DFT results

tetragonal Fe2CoPd (space group P4/mmm), +1.6% strain applied along the [100] axis
functional: RPBE
electronic DOS in a window of about ±0.2 eV centered on the Fermi energy: 0.632 states/eV per atom
mean magnitude of the group velocity on the Fermi surface: 3.637 10⁵ m/s
spin polarization P close to the Fermi level: -57.38 %
maximum site-projected spin moment: 3.020 μB
energy relative to the unstrained structure: 1.572 meV per atom
uniaxial stress (+ tensile, − compressive): 2.346 GPa

MnFeNi6 (space group P4/mmm)
functional: DFT-PBEsol
electronic DOS in a window of about ±0.2 eV centered on the Fermi energy: 0.733 states/eV per atom
spin polarization P close to the Fermi level: -39.82 %
maximum site-projected spin moment: 3.261 μB

orthorhombic PdPtNi2 (space group Pmm2)
functional: DFT-PBEsol
electronic DOS in a window of about ±0.2 eV centered on the Fermi energy: 1.713 states/eV per atom
mean magnitude of the group velocity on the Fermi surface: 2.066 10⁵ m/s
spin polarization P close to the Fermi level: -68.90 %
maximum site-projected spin moment: 0.803 μB

WPtS2Se2, sheet
functional: DFT-PBE
electronic DOS in a window of about ±0.2 eV centered on the Fermi energy: 0.495 states/eV per atom

V3B2 (space group P4/mbm), +3% shear strain between [001] and [100]
functional: DFT-PBEsol
electronic DOS in a window of about ±0.2 eV centered on the Fermi energy: 0.365 states/eV per atom
energy relative to the unstrained structure: 6.034 meV per atom
shear stress: 6.709 GPa

GePbCSn (space group P3m1)
functional: DFT-PBE
electronic DOS in a window of about ±0.2 eV centered on the Fermi energy: 0.313 states/eV per atom

tetragonal Pt5InP (space group P4/mmm), (110) biaxial strain, ε = +0.5%
functional: WC
electronic DOS in a window of about ±0.2 eV centered on the Fermi energy: 0.202 states/eV per atom

orthorhombic NbWGeSi3 (space group Amm2), (100) biaxial strain, ε = +1.2%
functional: rev-vdW-DF2
electronic DOS in a window of about ±0.2 eV centered on the Fermi energy: 0.274 states/eV per atom